Computed values

When an H atom (neighbours Zn at 1.72 Å (which has 4 O), In at 1.79 Å (5 O); nearest O at 2.35 and 2.48 Å) at interstitial H (charge -1; as H on metal; nearest metals Zn at 1.7 Å, In at 1.8 Å, Zn at 2.8 Å, In at 2.8 Å and Ga at 2.9 Å) in amorphous InGaZnO4 is calculated with HSE06 on r2SCAN geometries (remark: such values missed their lab check, which had only other elements; a learned potential made the glass; usually not the lowest form at this charge), the ²H quadrupole coupling constant C_Q is 0.083 MHz and the ηQ is 0.03.
When an H atom (neighbours Ga at 1.67 Å (which has 4 O), Ga at 1.72 Å (4 O); nearest O at 2.49 and 2.55 Å) at an O vacancy holding two H (charge +2; as one H on metal and a hydroxyl; the missing O was bonded to 1 In and 2 Ga; nearest metals Ga at 1.6 Å, Ga at 2.0 Å, In at 2.6 Å, Ga at 3.2 Å and Ga at 3.3 Å) in amorphous In-Ga-Zn oxide (In:Ga:Zn = 1:4:1) is calculated with LAK on r2SCAN geometries (remark: such values missed their lab check, which had only other elements; a learned potential made the glass), the ²H quadrupole coupling constant C_Q is 0.104 MHz and the ηQ is 0.04.
When an H atom (of a hydroxyl; nearest O at 0.981 and 1.73 Å; its O has In at 2.23 Å (which has 6 O), In at 2.31 Å (6 O), In at 2.32 Å (7 O)) at interstitial H (charge -1; as a hydroxyl; nearest metals In at 2.5 Å, In at 2.6 Å, In at 2.7 Å, Zn at 2.8 Å and In at 2.8 Å) in amorphous In-Ga-Zn-O (In:Ga:Zn = 3:1:1) is calculated with LAK on r2SCAN geometries (remark: such values missed their lab check, which had only other elements; a learned potential made the glass; metals trap two of the electrons, and in HSE06 such forms are almost never as stable as charge +1; includes a lasting rearrangement of the glass), the ²H quadrupole coupling constant C_Q is 0.239 MHz and the ηQ is 0.01.
We ran HSE06 on r2SCAN geometries on an H atom (neighbours In at 1.80 Å (which has 4 O), In at 1.99 Å (5 O); nearest O at 2.45 and 2.56 Å) at an O vacancy holding one H (charge -1; as H on metal; the missing O was bonded to 4 In; nearest metals In at 2.2 Å, In at 2.4 Å, In at 2.5 Å, In at 2.6 Å and In at 2.6 Å) in amorphous In-Ga-Zn-O (In:Ga:Zn = 10:1:1) (remark: such values missed their lab check, which had only other elements; a learned potential made the glass; it may ionize in a larger cell; metals trap two of the electrons, and in HSE06 such forms are almost never as stable as charge +1) and found that its ²H quadrupole coupling constant C_Q is 0.065 MHz and its ηQ is 0.29.